DFT results

wurtzite AlN (space group P63mc), B on Al's site next to a vacancy of N, charge +3, atom: N with 1 B at 1.53 Å and 3 Al at 1.97 to 1.98 Å, 1.5 Å from the defect by r²SCAN ΔSCF (remark: such values missed their lab check) -> ΔEB(N 1s) relative to the perfect crystal 2.10 eV, initial-state N 1s binding-energy shift with respect to the pristine crystal 2.19 eV, core-hole screening component of the nitrogen 1s XPS chemical shift vs. the defect-free crystal -0.09 eV
a-In₂O₃, O atom (bonded to 4 In; 2.64 Å from the defect) at an O vacancy holding one H (charge +1; as H on metal; the missing O was bonded to 3 In; nearest metals In at 1.9 Å, In at 2.3 Å, In at 2.4 Å, In at 3.4 Å and In at 4.0 Å) by DFT (r2SCAN) (remark: such values missed their lab check; a learned potential made the glass; the sign means little, as η is near 1) -> electric quadrupole coupling constant C_Q of the O-17 nucleus -3.73 MHz, asymmetry parameter η of the electric field gradient tensor 0.98
a-InGaZnO₄, O atom (bonded to 1 Ga and 2 Zn; to 2 Ga and 2 Zn without the defect; 2.00 Å from the defect) at an O vacancy holding one H (charge +1; as H on metal; the missing O was bonded to 1 In, 1 Ga and 2 Zn; nearest metals Ga at 2.0 Å, Zn at 2.2 Å, Zn at 2.4 Å, In at 3.0 Å and Ga at 3.1 Å) by LAK on r²SCAN geometries (remark: such values missed their lab check; a learned potential made the glass) -> electric quadrupole coupling constant C_Q of the O-17 nucleus 4.87 MHz
P segregated to the coincidence interface between Mo(110) and Si-terminated 3C-SiC(111), most favourable interstitial site, a single solute atom per 0.84 nm², 6:5 in-plane cell ratio, misoriented by 19.5°, SiC strained 2.3%/0.2% by DFT (r2SCAN) (remark: not checked against measurements; an idealized interface, with no sites tried inside the SiC) -> solute segregation energy, referenced to a substitutional site in bulk Mo (negative values favour segregation) -0.58 eV
m-hafnium oxide, Taᵢ, charge 0, spin 1/2, about C1 symmetry, nucleus: O with 4 Hf at 2.11 to 2.26 Å, 3.29 Å from the atom with the most spin by r²SCAN on HSE06 geometries (remark: in a test radical the isotropic part was over 25% off the all-electron value) -> ¹⁷O isotropic hyperfine coupling constant -19.9 MHz, ¹⁷O dipolar hyperfine coupling T (A∥ = a_iso + 2T) -3.81 MHz
onefold-coordinated O dangling bond (one Si neighbour) near the interface of SiO₂ on Si(001), model 3, at a depth of 5.4 Å in amorphous SiO₂ from interface 1 by hybrid DFT (HSE06) (remark: one site in one model; one charge is only metastable; this method missed its lab check) -> 0/-1 CTL with respect to the VBM of Si -0.10 eV
wurtzite AlN alloyed with Ca and Ta at 8.33% and 4.17% of the cation sites, respectively, no applied stress, one quasirandom Al₄₂Ca₄Ta₂N₄₈ supercell, single-domain homogeneous reversal by way of the h-BN-type structure by DFT (LDA) (remark: not checked against measurements) -> ferroelectric switching barrier 148.3 meV per formula unit, ΔE between final and initial polarization states, E_final − E_initial, with dopants kept on their original sites 2.9 meV per formula unit, switched charge density along c divided by two (Ps) 126.4 μC/cm2
single Fe atom on a suspended 1T-PtSe₂ monolayer containing a single Pt vacancy, saddle-point geometry for through-sheet diffusion by r²SCAN+rVV10 -> height above the mid-plane of the sheet -1.08 Å, electrons lost by Fe according to Bader charge analysis 0.81 e, Hirshfeld atomic spin moment, Fe 3.21 Bohr magnetons, total magnetization 2 Bohr magnetons, shortest Fe-Se distance 2.33 Å, shortest Fe-Pt distance 2.54 Å
reaction NbHCp2* → NbCp2* + H* on Si-terminated NbSi2(10-12) by RPBE//rev-vdW-DF2 (remark: this method puts whole depositions too far uphill) -> ΔE_rxn (species adsorbed separately) 0.28 eV
bare Ru(0001), Cl atom (bonded to 3 Ru of the surface; one of 2 alike) of the adsorbed product of the step SiH2Cl* → SiH2* + Cl* (earlier: SiH2Cl2 dissociates at its bond to Cl), coverage 0.99 per nm² by r²SCAN ΔSCF on r²SCAN+rVV10 geometries (remark: not checked against measurements; two H had left the Si atom beforehand, which the equation doesn't show; the product may have lower forms) -> Cl 2p3/2 CLS vs. Si-bonded Cl in gas-phase SiH₂Cl₂ (WF of the adsorbate-free surface added) -2.67 eV, initial-state contribution to the chlorine 2p3/2 chemical shift from chlorine bonded to silicon in SiH₂Cl₂ vapour, corrected by adding the adsorbate-free substrate's work function 0.93 eV, final-state effect on the Cl 2p3/2 core-electron binding energy shift from Cl bonded to Si in gaseous SiH₂Cl₂, with energy scales aligned by adding the adsorbate-free surface's work function -3.60 eV
bare α-Al2O3(0001), C atom (bonded to 2 C and F; one of 2 alike) of intact adsorbed hexafluorobutadiene, coverage 0.73 per nm² by HSE06 ΔSCF on r²SCAN+rVV10 geometries (remark: not checked against measurements) -> core-level C 1s binding-energy shift (relative to C bonded to 2 C and F in gaseous C4F6) -1.99 eV
Si₂N₂O on a Si(001) substrate, Si dangling bond (backed by three Si, a centre of the Pb family) near the interface, depth in Si = 0.9 Å, relative to interface 1 by hybrid DFT (HSE06) (remark: one site in one model) -> integrated spin density in charge state +1 0.00 Bohr magnetons, minimum bond length at the Si atom (Si–Si bond), charge state +1 2.331 Å, q_IAO(Si), charge state +1 0.20 e
pristine TiN(100) against an amorphous SiO₂ surface carrying 4.1 OH groups per nm², initial uptake of tricarbonyl(1,3-cyclohexadiene)ruthenium after the inhibitor pyridine (100 Pa; a full layer wherever it stays), precursor gas at 10 Pa by transition-state theory on r²SCAN+rVV10 (no better than guessing on published processes) (remark: this method missed its lab check on sticking probabilities; first steps on ideal surfaces, not a film's selectivity; one patch of a glass that a learned potential made; the limits are for a further step that takes 1 s or no time; the slab has a lower form; this approach missed its lab check on selectivity; uptake on SiO2 may be too low; uptake on TiN(100) is rough) -> lower end of the estimated range of log10 of the TiN(100) versus SiO₂ uptake-rate ratio at 150 °C -27.4, lower end of the estimated range of log10 of the TiN(100) versus SiO₂ uptake-rate ratio at 250 °C -24.8, lower end of the estimated range of log10 of the TiN(100) versus SiO₂ uptake-rate ratio at 350 °C -23.0, upper limit of the common logarithm of the ratio of the uptake rate on the (100) surface of TiN to that on SiO₂ at 150 °C -14.6, upper limit of the common logarithm of the ratio of the uptake rate on the (100) surface of TiN to that on SiO₂ at 250 °C -9.7, upper limit of the common logarithm of the ratio of the uptake rate on the (100) surface of TiN to that on SiO₂ at 350 °C -8.5
α-cristobalite SiO2(101) with 4.9 single silanols per nm², N atom (in a molecule with no bond to the surface; bonded to 2 C and Hf; one of 4 alike) of intact adsorbed Hf(NEtMe)4, coverage 0.61 per nm² by r²SCAN+rVV10 (remark: at best metastable, as a reacted form is lower) -> d(N–C) 1.45 Å, d(N–Hf) 2.03 Å, height h above the top non-H atom of the adsorbate-free slab 5.1 Å
dissociative electron capture by gaseous CoCl₂(OH) to form the CoCl₂⁻ anion and neutral OH by r²SCAN-D4//ωB97X-D3(BJ) (remark: not checked against measurements) -> 0 K thermochemical threshold energy -0.01 eV
*HCN → *CH + *N over Ni(111) by RPBE//rev-vdW-DF2 (remark: not checked against measurements) -> ΔE_rxn (species adsorbed separately) 0.07 eV
SrTiO₃ perovskite containing 1 strontium vacancy and 1 oxygen vacancy per 8 formula units, most favorable arrangement found, cell and ions relaxed, space group Cm (No. 8), referred to pseudo-cubic axes a ≤ b ≤ c by DFT (PBEsol) (remark: the same calculation in r2SCAN+rVV10 missed its lab check; functionals disagree on whether it's polar; the cell is polar, so this may be a frozen ferroelectric's response; omits the quantum motion that keeps real SrTiO3 non-polar) -> soft-mode frequency ωs in the a direction 188 cm-1, polar soft-mode frequency ωSM along b 188 cm-1, soft-mode wavenumber along c 81 cm-1, Δε_soft/ε_ion along a 0.16, fraction of the b-axis ionic permittivity due to the soft mode 0.16, soft-mode share of the c-axis lattice permittivity 0.87
unsupported 8-cation-layer (101) slab cleaved from ferroelectric o-ZrO₂ (Pca21), polar axis [001], HF-covered surfaces (3 HF/37 Å² each) by r²SCAN+rVV10 (remark: not checked against measurements; it may have no barrier to the lower form; only metastable) -> cation sublattice layer spacing L7–L8 (L1 at the positive face of the polarization P) 1.814 Å
the reaction SiCH3* → CH3* + Si* on Co(0001) by rev-vdW-DF2 (remark: this method missed its lab check) -> forward activation barrier from the adsorbed reactant 1.33 eV
SiClN(CH₃)₂* → N(CH₃)₂* + SiCl* on Si-terminated TaSi₂(101̄2) by harmonic transition-state theory on optB88-vdW//rev-vdW-DF2 (remark: the same calculation in rev-vdW-DF2 missed its lab check on barriers) -> log10(k1/s⁻¹), forward step, T = 200 °C 9.1, log10(k1/s⁻¹), forward step, T = 300 °C 9.8, log10(k1/s⁻¹), forward step, T = 400 °C 10.3, common logarithm of the rate constant of the back reaction in s⁻¹ per site, at 300 °C and unit coverages 7.9
O-site N in amorphous In-Zn mixed oxide ([In]:[Zn] = 1:2), at an O site with original Zn–O bonds of 1.95 and 2.03 Å and In–O bonds of 2.12 and 2.51 Å by HSE06 (relaxed in HSE06) (remark: a learned potential made the glass; not checked against measurements, and a related check on crystals missed; one site in one model; includes a lasting rearrangement of the glass) -> charge-state transition level (1+/0) under the CBM 0.58 eV, charge-state transition level (1+/1-) referenced to the VBM 1.75 eV, charge-state transition level (1+/0) referenced to the VBM 1.68 eV
Al(CH₃)* → Al* + CH₃* on Rh(211) by rev-vdW-DF2 -> Al–C distance in the transition state, breaking bond 2.61 Å, ν‡ (magnitude of the imaginary frequency, fixed slab) 111 cm-1, net charge on the adsorbate at the saddle point (Bader partitioning) 1.30 e, zero-point energy contribution to the forward activation barrier -0.02 eV
gas-phase EI fragmentation RhBr(CO)₂ + e⁻ → [Rh(CO)₂]⁺ + Br + 2e⁻ by B2GP-PLYP-D3(BJ)//ωB97X-D3(BJ) (remark: not checked against measurements; a ground state's spin is unsure) -> 0 K thermochemical threshold energy 11.16 eV
a-Si₃N₄ with 4.3 NH₂/nm² and 4.3 NH/nm², HfCl4 adsorbed on a full inhibitor layer of dichlorodimethylsilane (bound by SiMe2Cl2 + H* → SiC2H6Cl* + HCl; 2.6 per nm²), less one molecule per cell,, 1.16 nm² supercell, gas pressure 10 Pa by transition-state theory on HSE06-D3(BJ)//r²SCAN+rVV10 (remark: not checked against measurements; one patch of a glass that a learned potential made; the slab has a lower form; with estimated vibrations) -> log10 of the equilibrium fractional coverage by the intact molecule at 250 °C, ignoring reactions 0.0
amorphous SiOC (9 at.% C, no H, modeled as Si₄₂C₁₀O₆₄), one HCl molecule, transition state for passage through the bottleneck of one cell (ring of 8 Si, 2 C and 6 O), centred 1.79 Å from the nearest atom of the undeformed glass, tightest contact H to O at 1.58 Å by r²SCAN+rVV10 (remark: the glass is a bond-switching model; for the intact gas, which may also react with the glass) -> maximum guest harmonic frequency in the frozen-host approximation 2200 cm-1, guest harm. vib. freq. (2nd highest, glass fixed) 970 cm-1, 3rd highest harmonic vibrational wavenumber of the guest in the rigid glass 640 cm-1, 4th highest harmonic normal-mode frequency of the gas species with the glass network fixed 400 cm-1, 5th highest harmonic normal-mode frequency of the gas species with the glass network fixed 260 cm-1
gas-phase reaction [CdH2]2 → 2 CdH2 by ωB97M-V//PBE0-D3(BJ) (remark: not checked against measurements; the dimer is a loose pair) -> 298 K dissociation enthalpy 26.2 kJ mol⁻¹, reaction Gibbs energy, ΔrG, at T = 298 K and p = 1 bar -3 kJ mol⁻¹, reaction Gibbs energy, ΔrG, at T = 500 K and p = 1 bar -24 kJ mol⁻¹, reaction Gibbs energy, ΔrG, at T = 700 K and p = 1 bar -44 kJ mol⁻¹
isolated Sc⁰–Rh⁰ atom pair, screened-to-unscreened ratio of the internuclear potential, for the lowest state found by scalar-relativistic r²SCAN (remark: not checked against measurements) -> screening function Φ(R = 1.2 Å) 0.00304, screening function Φ(R = 1.3 Å) 0.00174, screening function Φ(R = 1.4 Å) 0.000827, screening function Φ(R = 1.5 Å) 0.000208, screening function Φ(R = 1.6 Å) -0.000200, screening function Φ(R = 1.8 Å) -0.000619
single Ag adatom on 1 ML pseudomorphic Ag/Mo(110) by RPBE (remark: the same calculation in r2SCAN+rVV10 missed its lab check on metal adatoms; the clean slab's structure differs between functionals; the added element's arrangement is assumed) -> energy of adsorption from the free atom (negative for stable adsorption) -1.713 eV
gas-phase dissociation Hf(iPr)Cl3⁻ → Hf(iPr)Cl2 + Cl⁻ by ωB97M-V//ωB97X-D3(BJ) (remark: not checked against measurements) -> fragmentation energy at 0 K 2.69 eV
pristine W(110), reaction HfCl4 → HfCl3* + Cl*, 1.13 nm² supercell, gas pressure 10 Pa by transition-state theory on r²SCAN+rVV10 (remark: this method missed its lab check on sticking probabilities; other bonds change too; the product can fall back, so it assumes a further step that takes 1 s) -> log10 of the site-normalised net rate (s⁻¹) at 150 °C, parallel reactions not considered -0.8, log10 of the site-normalised net rate (s⁻¹) at 250 °C, parallel reactions not considered -0.7, log10 of the site-normalised net rate (s⁻¹) at 350 °C, parallel reactions not considered -0.6, log10 of the site-normalised net rate (s⁻¹) at 450 °C, parallel reactions not considered -0.6
isolated C⁰–Fe⁰ atom pair, pair energy minus the sum of the isolated-atom energies, lowest state found by scalar-relativistic ωB97M-V (remark: not checked against measurements) -> interaction energy at a separation of 0.1 Å 11118.2 eV, interaction energy at a separation of 0.125 Å 7753.4 eV, interaction energy at a separation of 0.15 Å 5653.8 eV, interaction energy at a separation of 0.2 Å 3240.7 eV, interaction energy at a separation of 0.25 Å 1994.0 eV, interaction energy at a separation of 0.3 Å 1304.1 eV
bare Cu(111), reaction C2H5* → C2H4 + H* at a full inhibitor layer of iodoethane (bound by EtI → C2H5* + I*; 2.7 per nm²), 1.48 nm² cell by rev-vdW-DF2//r²SCAN+rVV10 (remark: r2SCAN+rVV10 missed its lab check on layers' densities and losses) -> kinetic barrier 0.77 eV, reaction energy with products adsorbed 0.41 eV, energy of reaction to the separated products 0.73 eV, by-product desorption energy 0.32 eV